Relaxed structures from a DFT study of acetylacetone (enol) adsorbed on chlorinated α-Al2O3(0001), with 5.1 terminal Cl and 5.1 bridging OH per nm²

They can include metastable forms and reference structures, such as a clean host or a free molecule. Learned potentials proposed many of the starting structures, and made any amorphous part.

A slab (Al56C5Cl14H22O86), relaxed in r2SCAN+rVV10 with the first 49 atoms held:
183
Lattice="12.5758 0 0 -6.2879 10.891 0 0 0 33" pbc="T T F"
Cl 7.958 1.451 5
Cl 3.473 2.996 5
Cl -1.035 4.543 5
Cl 7.07 6.114 5
Cl 2.557 7.667 5
Cl -1.926 9.218 5
Cl 6.163 10.778 5.001
H 1.761 1.189 6.833
H 9.84 2.751 6.829
H 5.354 4.301 6.833
H 0.86 5.86 6.831
H -3.632 7.416 6.831
H 4.453 8.972 6.831
H -0.038 10.528 6.832
Al 7.937 1.525 7.087
Al 3.446 3.079 7.087
Al -1.046 4.635 7.087
Al 7.04 6.192 7.087
Al 2.547 7.748 7.087
Al -1.944 9.303 7.087
Al 6.141 10.86 7.087
O 1.212 1.088 7.631
O 9.296 2.645 7.631
O 4.805 4.2 7.631
O 0.312 5.756 7.629
O -4.177 7.312 7.631
O 3.905 8.868 7.629
O -0.585 10.424 7.63
O 10.987 0.624 7.8
O 3.785 1.535 7.829
O 6.496 2.179 7.801
O -0.706 3.09 7.828
O 2.005 3.735 7.8
O 7.378 4.646 7.828
O -2.487 5.291 7.801
O 2.886 6.202 7.827
O 5.598 6.847 7.8
O -1.605 7.758 7.828
O 1.106 8.403 7.801
O 6.479 9.314 7.828
O -3.385 9.959 7.801
O 1.988 10.87 7.827
Al 5.338 1.126 8.641
Al 0.847 2.682 8.64
Al 8.931 4.238 8.641
Al 4.44 5.794 8.639
Al -0.051 7.349 8.64
Al -4.543 8.906 8.641
Al 3.542 10.462 8.64
Al 2.734 0.52 8.987
Al 10.82 2.077 8.986
Al 6.327 3.632 8.984
Al 1.836 5.187 8.985
Al -2.655 6.746 8.989
Al 5.431 8.299 8.986
Al 0.936 9.855 8.985
O 4.304 0.079 9.88
O 6.744 0.544 9.905
O 9.608 0.967 9.919
O -0.185 1.634 9.883
O 2.252 2.103 9.911
O 5.116 2.52 9.92
O 7.902 3.194 9.878
O 10.342 3.663 9.919
O 0.626 4.076 9.924
O 3.41 4.745 9.877
O 5.851 5.212 9.91
O 8.714 5.63 9.927
O -1.085 6.303 9.887
O 1.354 6.768 9.912
O 4.22 7.188 9.918
O 7.006 7.856 9.88
O -3.133 8.326 9.918
O -0.275 8.739 9.927
O 2.511 9.412 9.878
O 4.947 9.883 9.908
O -4.76 10.301 9.921
Al 8.066 1.56 10.722
Al 3.578 3.113 10.733
Al -0.908 4.673 10.743
Al 7.174 6.226 10.738
Al 2.681 7.78 10.731
Al -1.813 9.342 10.745
Al 6.277 10.89 10.736
Al 5.398 1.029 11.242
Al 0.916 2.578 11.247
Al 9.005 4.148 11.248
Al 4.514 5.697 11.237
Al 0.009 7.258 11.247
Al 3.614 10.362 11.241
Al -4.472 8.807 11.255
O 8.363 0.064 12.048
O 2.977 6.295 12.049
O 6.552 9.413 12.034
O 11.219 0.492 12.068
O 1.09 0.956 12.114
O 3.858 1.624 12.057
O 6.73 2.042 12.05
O 9.177 2.514 12.098
O -0.623 3.186 12.068
O 2.239 3.6 12.066
O 4.681 4.071 12.099
O 7.471 4.742 12.07
O -2.253 5.162 12.101
O 0.188 5.625 12.102
O 5.835 6.707 12.059
O 8.287 7.17 12.108
O -1.528 7.844 12.085
O 1.344 8.268 12.068
O 3.789 8.733 12.104
O -3.154 9.816 12.084
O -0.713 10.283 12.083
Al 2.66 0.499 13.044
Al 10.744 2.072 12.997
Al 6.253 3.628 12.999
Al 1.766 5.182 12.982
Al -2.735 6.75 13.039
Al 5.377 8.293 13.002
Al 0.85 9.848 12.985
Al 8.134 1.458 13.307
Al 3.641 3.015 13.326
Al -0.841 4.588 13.345
Al 7.249 6.152 13.339
Al 2.766 7.692 13.327
Al 6.337 10.793 13.328
Al -1.763 9.255 13.352
O 5.19 2.619 14.139
O -0.199 8.839 14.146
O 6.983 0.407 14.153
O 9.68 1.065 14.156
O 2.485 1.978 14.201
O -1.994 3.534 14.206
O 0.716 4.168 14.158
O 6.095 5.097 14.193
O 8.792 5.717 14.217
O 1.61 6.629 14.159
O 4.309 7.277 14.167
O -2.912 8.199 14.244
O 5.17 9.757 14.182
O -4.72 10.363 14.159
O 7.74 3.045 14.293
O 3.282 4.614 14.339
O 6.875 7.787 14.251
O -2.094 10.861 14.316
O -0.324 1.504 14.351
O -1.161 6.17 14.407
O 2.384 9.27 14.37
Al 5.544 1.072 14.866
Al 1.033 2.618 14.889
Al 9.1 4.128 14.881
Al 4.638 5.725 14.881
Al 0.193 7.314 14.874
Al 3.726 10.407 14.878
H 11.697 1.401 15.144
H 7.247 2.893 15.124
H 2.719 4.517 15.125
H 6.357 7.622 15.054
Al -4.305 8.908 15.073
H -1.669 6.038 15.231
H 1.853 9.129 15.178
H -2.584 10.681 15.195
H -3.297 6.958 16.351
O 7.838 7.709 16.495
O -2.499 6.559 16.795
Cl -3.383 10.151 16.761
Cl 5.798 1.32 16.937
Cl 0.59 7.636 16.929
Cl 0.91 2.74 16.991
Cl 8.839 3.757 16.955
Cl 4.564 5.728 16.99
Cl 3.777 10.508 16.983
C 7.709 7.71 17.786
H 5.638 8.142 17.854
C -2.764 6.502 18.084
H 6.702 9.508 18.152
H -1.341 4.978 18.417
C 6.559 8.442 18.357
C -3.933 7.05 18.587
C -1.725 5.87 18.913
H -0.887 6.567 19.011
H 6.463 8.29 19.428
H 8.475 7.004 19.652
H -2.107 5.623 19.9

A slab (Al56C5Cl14H22O86), relaxed in r2SCAN+rVV10 with the first 49 atoms held:
183
Lattice="12.5758 0 0 -6.2879 10.891 0 0 0 33" pbc="T T F"
Cl 7.958 1.451 5
Cl 3.473 2.996 5
Cl -1.035 4.543 5
Cl 7.07 6.114 5
Cl 2.557 7.667 5
Cl -1.926 9.218 5
Cl 6.163 10.778 5.001
H 1.761 1.189 6.833
H 9.84 2.751 6.829
H 5.354 4.301 6.833
H 0.86 5.86 6.831
H -3.632 7.416 6.831
H 4.453 8.972 6.831
H -0.038 10.528 6.832
Al 7.937 1.525 7.087
Al 3.446 3.079 7.087
Al -1.046 4.635 7.087
Al 7.04 6.192 7.087
Al 2.547 7.748 7.087
Al -1.944 9.303 7.087
Al 6.141 10.86 7.087
O 1.212 1.088 7.631
O 9.296 2.645 7.631
O 4.805 4.2 7.631
O 0.312 5.756 7.629
O -4.177 7.312 7.631
O 3.905 8.868 7.629
O -0.585 10.424 7.63
O 10.987 0.624 7.8
O 3.785 1.535 7.829
O 6.496 2.179 7.801
O -0.706 3.09 7.828
O 2.005 3.735 7.8
O 7.378 4.646 7.828
O -2.487 5.291 7.801
O 2.886 6.202 7.827
O 5.598 6.847 7.8
O -1.605 7.758 7.828
O 1.106 8.403 7.801
O 6.479 9.314 7.828
O -3.385 9.959 7.801
O 1.988 10.87 7.827
Al 5.338 1.126 8.641
Al 0.847 2.682 8.64
Al 8.931 4.238 8.641
Al 4.44 5.794 8.639
Al -0.051 7.349 8.64
Al -4.543 8.906 8.641
Al 3.542 10.462 8.64
Al 2.734 0.52 8.986
Al 10.819 2.078 8.989
Al 6.329 3.632 8.986
Al 1.835 5.187 8.985
Al -2.656 6.744 8.986
Al 5.43 8.3 8.987
Al 0.937 9.856 8.983
O 4.308 0.078 9.878
O 6.749 0.544 9.91
O 9.612 0.963 9.926
O -0.187 1.635 9.887
O 2.252 2.101 9.912
O 5.119 2.521 9.92
O 7.904 3.188 9.88
O 10.341 3.658 9.918
O 0.623 4.071 9.926
O 3.409 4.744 9.878
O 5.845 5.216 9.908
O 8.714 5.633 9.921
O -1.085 6.302 9.879
O 1.354 6.767 9.904
O 4.219 7.19 9.918
O 7.002 7.858 9.884
O -3.138 8.326 9.911
O -0.274 8.743 9.92
O 2.512 9.417 9.877
O 4.953 9.886 9.919
O -4.764 10.3 9.925
Al 12.566 0.006 10.743
Al 8.073 1.558 10.738
Al 3.579 3.113 10.732
Al -0.914 4.675 10.745
Al 7.176 6.222 10.736
Al 2.676 7.784 10.721
Al -1.811 9.336 10.733
Al 5.412 1.03 11.238
Al 0.908 2.591 11.248
Al 4.513 5.695 11.24
Al 0.008 7.252 11.242
Al -4.474 8.802 11.247
Al 3.615 10.372 11.247
Al 9.002 4.14 11.255
O 7.45 4.746 12.035
O 2.973 6.288 12.048
O 1.34 8.266 12.05
O 8.369 0.074 12.07
O 11.221 0.494 12.101
O 1.086 0.957 12.103
O 3.875 1.627 12.05
O 6.733 2.04 12.059
O 9.186 2.503 12.107
O -0.63 3.176 12.085
O 2.242 3.6 12.069
O 4.687 4.066 12.105
O -2.256 5.149 12.084
O 0.186 5.615 12.082
O 5.829 6.716 12.068
O 8.276 7.18 12.115
O -1.532 7.848 12.057
O 3.787 8.738 12.098
O 6.563 9.41 12.068
O -3.151 9.824 12.067
O -0.708 10.294 12.099
Al 2.664 0.514 12.983
Al 10.739 2.083 13.039
Al 6.276 3.625 13.002
Al 1.749 5.181 12.985
Al -2.729 6.723 13.044
Al 5.354 8.296 12.997
Al 0.864 9.851 12.999
Al 8.147 1.485 13.339
Al 3.664 3.025 13.327
Al 7.236 6.125 13.328
Al 2.744 7.681 13.307
Al -1.749 9.239 13.326
Al -6.23 10.811 13.346
Al -0.864 4.588 13.352
O 0.699 4.172 14.146
O -0.2 8.842 14.139
O 6.994 0.43 14.193
O 9.69 1.05 14.217
O 2.508 1.962 14.159
O 5.207 2.609 14.167
O -2.014 3.531 14.244
O 6.068 5.09 14.183
O 8.755 5.697 14.159
O 1.593 6.631 14.153
O 4.29 7.289 14.155
O -2.905 8.202 14.201
O 5.192 9.758 14.206
O -4.674 10.391 14.158
O 7.774 3.12 14.25
O -1.196 6.194 14.316
O 2.35 9.268 14.293
O -2.107 10.838 14.339
O -0.263 1.503 14.408
O 3.282 4.602 14.37
O 6.862 7.727 14.351
Al 5.537 1.057 14.882
Al 1.091 2.647 14.874
Al 4.624 5.74 14.878
Al 0.155 7.296 14.866
Al -4.357 8.842 14.889
Al 3.71 10.351 14.881
H 7.256 2.955 15.053
Al 9.169 4.241 15.073
H 6.307 7.625 15.143
H 1.858 9.117 15.124
H -2.67 10.741 15.126
H -0.772 1.372 15.231
H 2.751 4.463 15.178
H -1.686 6.013 15.194
H 10.173 2.293 16.351
O 8.732 3.044 16.494
O 10.972 1.895 16.796
Cl -2.482 5.482 16.761
Cl 1.486 2.967 16.93
Cl 0.41 7.544 16.937
Cl 5.462 1.061 16.991
Cl 4.674 5.84 16.983
Cl -4.479 8.962 16.991
Cl 3.451 9.98 16.955
C 8.603 3.047 17.785
H 6.532 3.482 17.849
C 10.706 1.838 18.084
H 7.598 4.846 18.154
H 12.132 0.318 18.42
C 7.453 3.779 18.355
C 9.537 2.388 18.587
C 11.745 1.208 18.916
H 0.005 1.907 19.017
H 7.354 3.625 19.427
H 9.369 2.343 19.652
H 11.36 0.959 19.901

A slab (Al56C5Cl14H22O86), relaxed in r2SCAN+rVV10 with the first 49 atoms held:
183
Lattice="12.5758 0 0 -6.2879 10.891 0 0 0 33" pbc="T T F"
Cl 7.958 1.451 5
Cl 3.473 2.996 5
Cl -1.035 4.543 5
Cl 7.07 6.114 5
Cl 2.557 7.667 5
Cl -1.926 9.218 5
Cl 6.163 10.778 5.001
H 1.761 1.189 6.833
H 9.84 2.751 6.829
H 5.354 4.301 6.833
H 0.86 5.86 6.831
H -3.632 7.416 6.831
H 4.453 8.972 6.831
H -0.038 10.528 6.832
Al 7.937 1.525 7.087
Al 3.446 3.079 7.087
Al -1.046 4.635 7.087
Al 7.04 6.192 7.087
Al 2.547 7.748 7.087
Al -1.944 9.303 7.087
Al 6.141 10.86 7.087
O 1.212 1.088 7.631
O 9.296 2.645 7.631
O 4.805 4.2 7.631
O 0.312 5.756 7.629
O -4.177 7.312 7.631
O 3.905 8.868 7.629
O -0.585 10.424 7.63
O 10.987 0.624 7.8
O 3.785 1.535 7.829
O 6.496 2.179 7.801
O -0.706 3.09 7.828
O 2.005 3.735 7.8
O 7.378 4.646 7.828
O -2.487 5.291 7.801
O 2.886 6.202 7.827
O 5.598 6.847 7.8
O -1.605 7.758 7.828
O 1.106 8.403 7.801
O 6.479 9.314 7.828
O -3.385 9.959 7.801
O 1.988 10.87 7.827
Al 5.338 1.126 8.641
Al 0.847 2.682 8.64
Al 8.931 4.238 8.641
Al 4.44 5.794 8.639
Al -0.051 7.349 8.64
Al -4.543 8.906 8.641
Al 3.542 10.462 8.64
Al 2.733 0.52 8.987
Al 10.82 2.076 8.988
Al 6.327 3.631 8.985
Al 1.836 5.188 8.985
Al -2.656 6.745 8.987
Al 5.429 8.3 8.984
Al 0.938 9.855 8.987
O 4.304 0.08 9.883
O 6.744 0.544 9.91
O 9.609 0.966 9.921
O -0.182 1.634 9.885
O 2.254 2.1 9.914
O 5.116 2.516 9.925
O 7.901 3.19 9.879
O 10.342 3.661 9.919
O 0.627 4.076 9.923
O 3.41 4.743 9.876
O 5.849 5.209 9.905
O 8.713 5.628 9.922
O -1.086 6.304 9.884
O 1.354 6.77 9.911
O 4.219 7.188 9.913
O 7.003 7.86 9.875
O -3.133 8.33 9.915
O -0.275 8.741 9.927
O 2.511 9.413 9.879
O 4.949 9.883 9.91
O -4.761 10.303 9.924
Al 8.068 1.558 10.729
Al 3.578 3.113 10.735
Al -0.908 4.674 10.741
Al 7.172 6.229 10.729
Al 2.683 7.78 10.732
Al -1.813 9.344 10.741
Al 6.276 10.889 10.742
Al 5.401 1.027 11.247
Al 0.915 2.578 11.247
Al 9.002 4.147 11.246
Al 4.513 5.694 11.235
Al 0.012 7.26 11.246
Al -4.474 8.81 11.249
Al 3.615 10.362 11.246
O 2.977 6.295 12.039
O 5.83 6.702 12.046
O 6.564 9.42 12.046
O 8.362 0.063 12.056
O 11.223 0.495 12.067
O 1.094 0.96 12.129
O 3.863 1.619 12.075
O 6.73 2.041 12.066
O 9.173 2.515 12.101
O -0.623 3.188 12.064
O 2.24 3.595 12.063
O 4.683 4.064 12.097
O 7.465 4.734 12.064
O -2.251 5.165 12.092
O 0.186 5.628 12.099
O 8.28 7.165 12.076
O -1.534 7.844 12.078
O 1.341 8.27 12.072
O 3.792 8.729 12.1
O -3.16 9.821 12.09
O -0.714 10.282 12.094
Al 10.745 2.074 12.996
Al 6.253 3.629 13.001
Al 1.77 5.182 12.975
Al -2.756 6.753 13.01
Al 5.382 8.287 13.005
Al 0.854 9.841 13.003
Al 2.659 0.507 13.055
Al 8.14 1.459 13.319
Al 3.644 3.022 13.332
Al -0.845 4.597 13.343
Al 7.24 6.144 13.325
Al 2.775 7.689 13.326
Al -1.772 9.242 13.34
Al 6.341 10.796 13.342
O 0.712 4.176 14.143
O 1.611 6.625 14.142
O 6.988 0.407 14.167
O 9.687 1.06 14.151
O 2.491 1.988 14.222
O 5.196 2.616 14.158
O -1.995 3.536 14.197
O 6.093 5.09 14.193
O 8.794 5.724 14.176
O 4.312 7.27 14.165
O 6.881 7.757 14.201
O -2.95 8.197 14.216
O -0.219 8.831 14.159
O 5.17 9.755 14.172
O -4.708 10.403 14.216
O 7.762 3.05 14.332
O 3.281 4.62 14.309
O -2.1 10.845 14.337
O -0.325 1.509 14.358
O -1.155 6.177 14.436
O 2.387 9.262 14.372
Al 5.543 1.062 14.858
Al 1.024 2.636 14.878
Al 9.116 4.165 14.879
Al 4.641 5.726 14.901
Al 0.217 7.313 14.886
Al 3.734 10.402 14.887
H 6.391 7.663 15.05
H 11.69 1.408 15.147
H 7.236 2.928 15.143
H 2.747 4.524 15.116
Al -4.371 8.896 15.053
H -1.723 6.075 15.22
H 1.901 9.078 15.204
H -2.546 10.586 15.191
H -2.451 8.005 16.301
O -3.03 9.583 16.379
O -2.213 7.19 16.818
Cl 0.824 7.726 16.888
Cl 7.016 8.365 16.866
Cl 5.702 1.183 16.959
Cl 0.869 2.822 16.977
Cl 8.982 4.07 16.982
Cl 4.413 5.578 16.985
Cl 3.76 10.565 16.981
H 2.95 0.983 17.541
C -3.023 9.777 17.665
C -2.182 7.517 18.093
H 1.608 0.036 18.162
C 2.699 0.144 18.186
C -2.546 8.781 18.522
H -0.884 5.938 18.608
H -2.571 5.675 19.014
C -1.777 6.428 18.998
H 3.011 0.346 19.208
H -2.519 8.983 19.581
H -1.6 6.794 20.006

A slab (Al56C5Cl14H22O86), relaxed in r2SCAN+rVV10 with the first 49 atoms held:
183
Lattice="12.5758 0 0 -6.2879 10.891 0 0 0 33" pbc="T T F"
Cl 7.958 1.451 5
Cl 3.473 2.996 5
Cl -1.035 4.543 5
Cl 7.07 6.114 5
Cl 2.557 7.667 5
Cl -1.926 9.218 5
Cl 6.163 10.778 5.001
H 1.761 1.189 6.833
H 9.84 2.751 6.829
H 5.354 4.301 6.833
H 0.86 5.86 6.831
H -3.632 7.416 6.831
H 4.453 8.972 6.831
H -0.038 10.528 6.832
Al 7.937 1.525 7.087
Al 3.446 3.079 7.087
Al -1.046 4.635 7.087
Al 7.04 6.192 7.087
Al 2.547 7.748 7.087
Al -1.944 9.303 7.087
Al 6.141 10.86 7.087
O 1.212 1.088 7.631
O 9.296 2.645 7.631
O 4.805 4.2 7.631
O 0.312 5.756 7.629
O -4.177 7.312 7.631
O 3.905 8.868 7.629
O -0.585 10.424 7.63
O 10.987 0.624 7.8
O 3.785 1.535 7.829
O 6.496 2.179 7.801
O -0.706 3.09 7.828
O 2.005 3.735 7.8
O 7.378 4.646 7.828
O -2.487 5.291 7.801
O 2.886 6.202 7.827
O 5.598 6.847 7.8
O -1.605 7.758 7.828
O 1.106 8.403 7.801
O 6.479 9.314 7.828
O -3.385 9.959 7.801
O 1.988 10.87 7.827
Al 5.338 1.126 8.641
Al 0.847 2.682 8.64
Al 8.931 4.238 8.641
Al 4.44 5.794 8.639
Al -0.051 7.349 8.64
Al -4.543 8.906 8.641
Al 3.542 10.462 8.64
Al 2.736 0.522 8.988
Al 10.817 2.076 8.984
Al 6.327 3.631 8.989
Al 1.839 5.186 8.988
Al -2.655 6.744 8.985
Al 5.429 8.299 8.984
Al 0.936 9.858 8.986
O 4.306 0.083 9.881
O 6.746 0.549 9.914
O 9.606 0.962 9.92
O -0.182 1.635 9.877
O 2.258 2.106 9.918
O 5.119 2.521 9.929
O 7.899 3.191 9.88
O 10.339 3.658 9.91
O 0.631 4.077 9.925
O 3.411 4.743 9.887
O 5.846 5.213 9.913
O 8.712 5.632 9.922
O -1.081 6.301 9.881
O 1.356 6.768 9.912
O 4.22 7.187 9.92
O 7.002 7.858 9.877
O -3.133 8.326 9.91
O -0.272 8.74 9.92
O 2.508 9.414 9.878
O 4.948 9.879 9.906
O -4.765 10.301 9.92
Al 12.558 0.003 10.726
Al 8.07 1.563 10.742
Al -0.912 4.667 10.733
Al 7.173 6.225 10.733
Al 2.682 7.782 10.728
Al -1.809 9.342 10.733
Al 3.586 3.114 10.751
Al 0.924 2.584 11.245
Al 8.996 4.141 11.247
Al 0.015 7.253 11.243
Al -4.472 8.812 11.238
Al 3.602 10.367 11.238
Al 5.409 1.032 11.257
Al 4.513 5.689 11.251
O 8.354 0.069 12.064
O 11.222 0.483 12.05
O 1.101 0.957 12.106
O 3.866 1.637 12.071
O 6.725 2.044 12.086
O 9.175 2.5 12.084
O -0.614 3.184 12.053
O 2.242 3.601 12.091
O 4.688 4.064 12.13
O 7.458 4.737 12.058
O -2.247 5.157 12.067
O 0.193 5.624 12.111
O 2.967 6.291 12.055
O 5.833 6.715 12.068
O 8.273 7.186 12.097
O -1.52 7.845 12.066
O 1.337 8.267 12.072
O 3.778 8.738 12.091
O 6.565 9.403 12.055
O -3.153 9.822 12.062
O -0.706 10.276 12.081
Al 2.682 0.515 13.014
Al 10.738 2.062 12.982
Al 1.765 5.184 13.003
Al -2.733 6.744 12.998
Al 5.348 8.298 12.991
Al 0.849 9.859 13.005
Al 6.266 3.612 13.06
Al 8.126 1.464 13.346
Al -0.841 4.575 13.329
Al 7.24 6.136 13.322
Al 2.738 7.696 13.317
Al -1.741 9.259 13.33
Al -6.228 10.796 13.316
Al 3.657 3.023 13.359
O 8.789 5.733 14.132
O 4.287 7.292 14.13
O 6.944 0.407 14.186
O 9.685 1.046 14.159
O 2.481 1.994 14.235
O 5.178 2.609 14.225
O -1.994 3.515 14.16
O 0.712 4.175 14.184
O 6.09 5.093 14.189
O 1.596 6.639 14.186
O -2.894 8.204 14.192
O -0.197 8.827 14.17
O 5.188 9.754 14.174
O -4.68 10.399 14.165
O -0.341 1.494 14.278
O 7.804 3.077 14.317
O 2.376 9.282 14.341
O -2.077 10.86 14.272
O 3.306 4.643 14.387
O -1.212 6.152 14.377
O 6.874 7.725 14.358
Al 0.988 2.605 14.878
Al 9.145 4.192 14.863
Al 4.665 5.774 14.887
Al 0.141 7.276 14.878
Al -4.347 8.848 14.883
Al 3.739 10.39 14.886
Al 5.591 1.118 15.079
H 11.705 1.401 15.09
H 1.838 9.166 15.142
H -2.623 10.767 15.07
H 7.396 2.796 15.208
H 2.755 4.513 15.176
H -1.741 5.995 15.184
H 6.35 7.588 15.171
H 3.773 2.509 16.407
O 4.324 0.965 16.501
Cl 6.949 1.906 16.76
Cl 0.499 2.446 16.941
O 3.456 3.324 16.882
Cl 9.44 4.537 16.922
Cl 4.937 6.193 16.942
Cl 0.198 7.344 16.99
Cl -4.399 8.916 16.991
Cl 3.703 10.367 16.985
C 4.312 0.789 17.788
H -1.783 9.57 17.765
H -0.312 10.459 18.14
C 3.383 3.018 18.156
C -1.393 10.428 18.315
C 3.781 1.773 18.621
H 1.96 4.501 18.609
C 2.887 4.1 19.024
H 3.615 4.916 19.016
H -1.579 10.302 19.378
H 3.722 1.58 19.681
H 2.727 3.755 20.041

A slab (Al56C5Cl14H22O86), relaxed in r2SCAN+rVV10 with the first 49 atoms held:
183
Lattice="12.5758 0 0 -6.2879 10.891 0 0 0 33" pbc="T T F"
Cl 7.958 1.451 5
Cl 3.473 2.996 5
Cl -1.035 4.543 5
Cl 7.07 6.114 5
Cl 2.557 7.667 5
Cl -1.926 9.218 5
Cl 6.163 10.778 5.001
H 1.761 1.189 6.833
H 9.84 2.751 6.829
H 5.354 4.301 6.833
H 0.86 5.86 6.831
H -3.632 7.416 6.831
H 4.453 8.972 6.831
H -0.038 10.528 6.832
Al 7.937 1.525 7.087
Al 3.446 3.079 7.087
Al -1.046 4.635 7.087
Al 7.04 6.192 7.087
Al 2.547 7.748 7.087
Al -1.944 9.303 7.087
Al 6.141 10.86 7.087
O 1.212 1.088 7.631
O 9.296 2.645 7.631
O 4.805 4.2 7.631
O 0.312 5.756 7.629
O -4.177 7.312 7.631
O 3.905 8.868 7.629
O -0.585 10.424 7.63
O 10.987 0.624 7.8
O 3.785 1.535 7.829
O 6.496 2.179 7.801
O -0.706 3.09 7.828
O 2.005 3.735 7.8
O 7.378 4.646 7.828
O -2.487 5.291 7.801
O 2.886 6.202 7.827
O 5.598 6.847 7.8
O -1.605 7.758 7.828
O 1.106 8.403 7.801
O 6.479 9.314 7.828
O -3.385 9.959 7.801
O 1.988 10.87 7.827
Al 5.338 1.126 8.641
Al 0.847 2.682 8.64
Al 8.931 4.238 8.641
Al 4.44 5.794 8.639
Al -0.051 7.349 8.64
Al -4.543 8.906 8.641
Al 3.542 10.462 8.64
Al 2.735 0.52 8.986
Al 10.818 2.076 8.983
Al 6.326 3.634 8.986
Al 1.838 5.189 8.986
Al -2.657 6.744 8.984
Al 5.429 8.299 8.989
Al 0.94 9.854 8.988
O 4.309 0.077 9.882
O 6.746 0.545 9.913
O 9.609 0.963 9.921
O -0.184 1.634 9.877
O 2.257 2.103 9.91
O 5.117 2.517 9.921
O 7.897 3.19 9.879
O 10.338 3.655 9.906
O 0.625 4.077 9.919
O 3.408 4.75 9.88
O 5.848 5.217 9.914
O 8.708 5.629 9.92
O -1.08 6.303 9.877
O 1.36 6.773 9.917
O 4.221 7.188 9.928
O 7.001 7.858 9.88
O -3.135 8.325 9.91
O -0.268 8.744 9.925
O 2.512 9.411 9.887
O 4.948 9.88 9.913
O -4.762 10.3 9.922
Al 12.562 0.001 10.733
Al 8.071 1.559 10.729
Al 3.581 3.119 10.733
Al -0.916 4.671 10.725
Al 7.171 6.23 10.742
Al -1.811 9.335 10.734
Al 2.688 7.781 10.75
Al 5.405 1.03 11.244
Al 0.918 2.588 11.238
Al 8.992 4.144 11.238
Al 0.025 7.252 11.245
Al -4.478 8.808 11.247
Al 4.511 5.699 11.256
Al 3.614 10.357 11.251
O 8.357 0.067 12.056
O 11.223 0.492 12.068
O 1.087 0.963 12.097
O 3.87 1.621 12.066
O 6.727 2.043 12.072
O 9.168 2.514 12.091
O -0.621 3.179 12.055
O 2.237 3.598 12.062
O 4.683 4.052 12.08
O 7.456 4.737 12.064
O -2.252 5.15 12.051
O 0.203 5.624 12.106
O 2.968 6.304 12.07
O 5.827 6.712 12.086
O 8.276 7.167 12.084
O -1.512 7.851 12.053
O 1.344 8.268 12.091
O 3.789 8.731 12.129
O 6.559 9.405 12.058
O -3.146 9.824 12.067
O -0.706 10.291 12.112
Al 2.656 0.52 12.998
Al 10.738 2.074 12.992
Al 6.239 3.635 13.005
Al 1.783 5.182 13.013
Al -2.736 6.729 12.982
Al 0.867 9.851 13.004
Al 5.368 8.28 13.06
Al 8.128 1.472 13.318
Al 3.648 3.036 13.33
Al -0.839 4.572 13.315
Al 7.227 6.131 13.346
Al -1.74 9.243 13.33
Al -6.235 10.803 13.322
Al 2.758 7.69 13.359
O 9.678 1.068 14.131
O -4.685 10.4 14.132
O 6.986 0.415 14.186
O 2.495 1.98 14.191
O 5.193 2.603 14.17
O -1.998 3.53 14.174
O 0.709 4.176 14.164
O 6.046 5.074 14.186
O 8.787 5.713 14.159
O 1.582 6.661 14.235
O 4.279 7.276 14.225
O -2.893 8.182 14.16
O -0.186 8.842 14.184
O 5.192 9.76 14.19
O 7.765 3.058 14.341
O 3.313 4.636 14.271
O -1.239 6.162 14.277
O 6.905 7.744 14.317
O -0.312 1.502 14.359
O 2.407 9.309 14.388
O -2.111 10.82 14.377
Al 5.531 1.052 14.878
Al 1.043 2.624 14.883
Al 9.129 4.167 14.886
Al 0.089 7.272 14.878
Al -4.33 8.859 14.863
Al 3.766 10.441 14.888
H 7.227 2.943 15.142
H 2.766 4.544 15.068
Al 4.692 5.784 15.079
H -1.769 6.068 15.09
H 11.739 1.365 15.171
H 6.497 7.463 15.208
H 1.857 9.178 15.177
H -2.64 10.662 15.184
H 2.873 7.17 16.413
O 3.426 5.628 16.5
Cl 6.049 6.572 16.759
Cl -0.404 7.112 16.94
O 2.554 7.983 16.891
Cl -4.035 9.204 16.922
Cl 4.034 10.856 16.944
Cl 5.587 1.117 16.99
Cl 0.992 2.695 16.991
Cl 9.093 4.143 16.986
H 3.629 3.338 17.744
C 3.414 5.446 17.787
H 5.085 4.239 18.151
C 2.482 7.672 18.164
C 4.002 4.194 18.309
C 2.881 6.425 18.624
H 1.046 9.136 18.633
C 1.985 8.75 19.036
H 2.701 9.576 19.014
H 3.801 4.055 19.369
H 2.822 6.228 19.683
H 1.844 8.406 20.056
